PET-OMat-S (machine-learned potential) predicts that PtZn3Se3Te (P4/mmm) has a bulk modulus K of 75 GPa. DFT-PBE gives diamond (C) (+3% uniaxial strain along [001]) an E(ε) − E(0) of 15.89 meV per atom and an axial stress under uniaxial loading (tensile positive) of 29.99 GPa. DFT-PBE predicts that Fe4Au2Ge2Si5 (C2/m) has a mean atomic volume of 14 Å³ per atom. DFT-PBEsol predicts that ordered ZnSe0.5Te0.5 (R3m) has a computed minimum direct energy gap of 0.533 eV. Experimentally, ZnSe0.5Te0.5 (alloy, F-43m) has a band gap of 2.3 eV.